{"compound": "Y on AlN (10-10)", "method": "r2SCAN", "interfacial energy γ [J/m2]": 0.91}
{"compound": "Sc2Pt on AlGaAs2 (001)", "method": "r2SCAN", "interfacial energy γ [J/m2]": -0.25}
{"compound": "TiAl on CdZnTe2 (110)", "method": "r2SCAN", "interfacial energy γ [J/m2]": 0.72}
{"compound": "Sc3FeC4 on 3C-SiC (001)", "method": "r2SCAN", "interfacial energy γ [J/m2]": 1.52}
{"compound": "CoSi on In2AsP (001)", "method": "r2SCAN", "interfacial energy γ [J/m2]": 1.53}
{"compound": "Sr5Si3 on Si(110), with segregated Se", "method": "r2SCAN", "interfacial energy γ [J/m2]": -0.39}
{"compound": "Ca on AlP(001)", "method": "r2SCAN", "interfacial energy γ [J/m2]": -1.77}
{"compound": "Be on AlN (10-10)", "method": "r2SCAN", "interfacial energy γ [J/m2]": 2.41}
{"compound": "Au on BP (001)", "method": "r2SCAN", "interfacial energy γ [J/m2]": 0.86}
{"compound": "Hf5Si3 on 6H-SiC(0001)", "method": "r2SCAN", "interfacial energy γ [J/m2]": 1.74}
{"compound": "ZrNi on ZnO (0001)", "method": "r2SCAN", "interfacial energy γ [J/m2]": -3.57}
{"compound": "Sn on InP(001)", "method": "r2SCAN", "interfacial energy γ [J/m2]": 0.43}